Computed values

When one H sitting in an O vacancy of amorphous Sn-Zn oxide having Sn:Zn = 1:2 (12 sites able to capture electrons sampled, EF − E_CBM = 0) is calculated with HISS (remark: a learned potential made the glass; not checked against measurements), the share of sites whose stable charge is +1 is 75 % and the share of sites whose stable charge is -1 is 25 %.

When an O atom (bonded to 3 Ga at 1.85 to 1.97 Å) in a-In-Ga-O (cation ratio In:Ga = 1:5) (pristine structure from quench run 5) is calculated with LAK on r2SCAN geometries (remark: such values missed their lab check; a learned potential made the glass; the sign means little, as η is near 1), the quadrupole coupling C_Q of ¹⁷O is -4.31 MHz.

We ran HSE06//r2SCAN+rVV10 on GaN(101̄0) with one NH₂ on each top Ga and one H on each top N, after adsorption of 6.1 HF per nm² (surface unit cell of 0.99 nm²) and found that its highest occupied level of the slab's upper half (relative to vacuum) is -6.28 eV and its lowest unoccupied level of the slab's upper half (relative to vacuum) is -2.43 eV.

When a Zn atom (bonded to 4 O; 3.29 Å from the defect) at interstitial H (charge -1; as a hydroxyl; nearest metals Zn at 2.4 Å, Ga at 2.5 Å, Ga at 2.5 Å, Ga at 2.6 Å and Zn at 3.3 Å) in a-In–Ga–Zn–O with cation ratio In:Ga:Zn = 2:1:3 is calculated with HSE06 on r2SCAN geometries (remark: such values missed their lab check; a learned potential made the glass; metals trap two of the electrons, and in HSE06 such forms are almost never as stable as charge +1; includes a lasting rearrangement of the glass), the quadrupole coupling C_Q of ⁶⁷Zn is 21.9 MHz.

When the gas-phase dissociation Hf(SiH3)(NMe2)3 → Hf(NMe2)3 + SiH3 is calculated with PBE0-D3(BJ)//ωB97X-D3(BJ) (remark: not checked against measurements), the bond dissociation energy at 0 K is 3.07 eV.

We ran r2SCAN meta-GGA on a freestanding 1.12 nm (101) film of copper dialuminide [I4/mcm] (18 atomic layers thick, terminated on each side by Al 0.34 Å above the next Cu plane before relaxation, ordered top-side F adsorption at 4.3×10¹⁴ atoms/cm²) and found that its height of F above the film's highest atom is 1.44 Å and its shortest distance from adsorbed F to Al is 1.68 Å.

We ran r2SCAN meta-GGA on the F-Sc pair (Fᵢ–Sc(Si)) in 4H-silicon carbide [P6₃mc] (4H phase, q = -2, Si lattice site with 4 Si–C distances of 1.88–1.89 Å) (remark: such values missed their lab check) and found that its initial-state C 1s binding-energy shift from the perfect crystal (mean over 2 atoms 1.9 Å from the defect's centre) is -2.08 eV, its initial-state Si 2p binding-energy shift from the perfect crystal (mean over 2 atoms 2.2 Å from the defect's centre) is -0.70 eV, its initial-state C 1s binding-energy shift from the perfect crystal (one atom 2.4 Å from the defect's centre) is -1.00 eV, its initial-state Si 2p binding-energy shift from the perfect crystal (mean over 2 atoms 2.6 Å from the defect's centre) is -0.84 eV, its initial-state C 1s binding-energy shift from the perfect crystal (one atom 2.8 Å from the defect's centre, the lower in value of 2 sorts there) is -1.63 eV and its initial-state C 1s binding-energy shift from the perfect crystal (one atom 2.8 Å from the defect's centre, the higher in value of 2 sorts there) is -0.75 eV.

When a Ga atom (bonded to 4 O at 1.81 to 1.87 Å) (the lower in coupling of 2 such) in a-In–Ga–Zn–O with cation ratio In:Ga:Zn = 3:2:1 (pristine structure from quench run 5) is calculated with LAK on r2SCAN geometries (remark: such values missed their lab check; a learned potential made the glass), the quadrupole coupling C_Q of ⁷¹Ga is 6.8 MHz.

We ran LAK on r2SCAN geometries on an O atom (bonded to 1 Ga and 3 Zn; 2.54 Å from the defect) at an O vacancy with one H 3.8 Å away (charge -1; as H on metal; the missing O was bonded to 2 Ga and 1 Zn; the metals nearest to the vacant site are Zn at 1.7 Å, Ga at 1.8 Å, Zn at 2.1 Å, Zn at 2.4 Å and Zn at 2.8 Å) in a-Ga-Zn-O (cation ratio Ga:Zn = 1:2) (remark: such values missed their lab check; a learned potential made the glass; metals trap two of the electrons, and in HSE06 such forms are almost never as stable as charge +1) and found that its quadrupole coupling C_Q of ¹⁷O is -2.68 MHz.

We ran PBEsol ΔSCF on r2SCAN+rVV10 geometries on a C atom (bonded to H and 2 C) of intact adsorbed 2,2,6,6-tetramethyl-3,5-heptanedione (enol) on clean Cu(111) (adsorbed at an areal density of 0.67/nm²) (remark: its lab check passed, but had no case like this) and found that its core-level C 1s binding energy (from the Fermi level, calibrated to one measured line) is 284.29 eV.

When the aqueous cleavage of the Si-N bond of Si(OH)3-NH2 (a cluster model of silicon nitride) by H3PO4 (no further explicit waters, etchant at 1 mol/L, associative path) is calculated with LC-ωPBE-D3(BJ)/SMD//B3LYP-D4 (remark: this method missed its lab check), the Gibbs energy of the reactant complex relative to the separated reactants (25 °C) is -18.6 kJ/mol, the Gibbs energy of the first transition state relative to the separated reactants (Si-O forms, 25 °C) is -9.7 kJ/mol, the Gibbs energy of the intermediate relative to the separated reactants (adduct, 25 °C) is -44.9 kJ/mol, the Gibbs energy of the second transition state relative to the separated reactants (Si-N breaks, 25 °C) is -16.7 kJ/mol and the Gibbs energy of the product complex relative to the separated reactants (25 °C) is -83.0 kJ/mol.

We ran DD-PBE0 on HSE06 geometries on Hf on Si's site next to S on O's site in α-quartz SiO2 [P3221] (charge +1, spin 1/2, about C1 symmetry) and found that its net spin on all the Hf atoms is -0.01 electrons, its net spin on all the O atoms is 0.11 electrons, its net spin on all the S atoms is 0.89 electrons and its net spin on all the Si atoms is 0.01 electrons.

We ran rev-vdW-DF2 on an adlayer of chd on Al/Ru-terminated RuAl(110) (1.77 nm² cell, chd: 1,3-cyclohexadiene) (remark: not checked against measurements; lies above a mixture of thinner and denser layers in rev-vdW-DF2) and found that its mean adsorption energy per adsorbate (negative if bound) (2.8 per nm²) is -1.71 eV.

When the dimer-reconstructed Ge(100)-(2×1) surface, each dimer atom capped by one H, after uptake of 3.1 HCl nm⁻² (surface unit cell of 1.28 nm²) is calculated with r2SCAN+rVV10 (remark: a rebuilt layer, which a real surface needn't reach; this method missed its lab check on level shifts), the shift of the vacuum level from the unmodified surface (against the potential deep in the slab) is 0.92 eV.

When wurtzite Al₀.₈₆Sc₀.₁₄N(0001) sandwiched between short-circuited N-terminated WN(0001) electrodes (thickness 8 cation layers, zigzag-chain ordering of the minority cation, WN in the NiAs structure strained to the film's in-plane lattice, single domain, abrupt interfaces) is calculated with PBEsol on r2SCAN+rVV10 geometries (remark: the same calculation in HSE06 missed its lab check; an electrode reconstructed), the electron barrier (interface that the polarization points away from) is 2.61 eV, the electron barrier (interface that the polarization points toward) is 2.89 eV, the hole barrier (interface that the polarization points away from) is 0.80 eV and the hole barrier (interface that the polarization points toward) is 0.52 eV.

We ran PBEsol with a finer k-mesh on r2SCAN+rVV10 geometries on a ferroelectric Pca2_1 HfO₂(111) film sandwiched between Ru(0001) electrodes under short-circuit conditions (6 cation planes thick, hcp Ru strained to fit the film, abrupt single-domain model, polarization counted from cubic fluorite, with 1/2 O added for each outermost cation at its top interface, at the bottom electrode) (remark: the same calculation in r2SCAN+rVV10 missed its lab check; includes any change in the interface's bonding) and found that its change in the electron barrier on polarization switching (pointing away from the electrode minus toward it) is -0.10 eV.